Hf₂N₄Sc₃ (C2/m); HSE06; average volume per atom: 12.9 Å³/atom
Ag₂LaZn₂ (I4/mmm); PBEsol; average volume per atom: 20.1 Å³/atom